When interstitial He in ZrSi2 [Cmcm] (under 1 bar of He, if no compound forms) is calculated with PBEsol on rescaled r2SCAN geometries (remark: not checked against measurements), the log₁₀ solubility of He (He/host atomic ratio) at 100 °C is -48.1, the log₁₀ solubility of He (He/host atomic ratio) at 400 °C is -29.8 and the log₁₀ solubility of He (He/host atomic ratio) at 800 °C is -21.3.
When He bound to a monovacancy in cubic Pt (platinum) [Fm-3m, No. 225] (1 bar He, equilibrium vacancies, compound phases excluded) is calculated with r2SCAN+rVV10 on rescaled r2SCAN geometries (remark: not checked against measurements; run without spin, though r2SCAN would give the crystal moments), the log₁₀ solubility of He (He/host atomic ratio) at 100 °C is -32.5, the log₁₀ solubility of He (He/host atomic ratio) at 400 °C is -20.8 and the log₁₀ solubility of He (He/host atomic ratio) at 800 °C is -15.3.
We ran r2SCAN meta-GGA on interstitial He in TiSi [Pnma] (under 1 bar of He, if no compound forms) (remark: not checked against measurements) and found that its log₁₀ solubility of He (He/host atomic ratio) at 100 °C is -59.4, its log₁₀ solubility of He (He/host atomic ratio) at 400 °C is -35.6 and its log₁₀ solubility of He (He/host atomic ratio) at 800 °C is -24.6.
When interstitial He in Pd2Si [P-62m] (under 1 bar of He, if no compound forms) is calculated with RPBE on rescaled r2SCAN geometries (remark: not checked against measurements), the log₁₀ solubility of He (He/host atomic ratio) at 100 °C is -37.6, the log₁₀ solubility of He (He/host atomic ratio) at 400 °C is -23.8 and the log₁₀ solubility of He (He/host atomic ratio) at 800 °C is -17.4.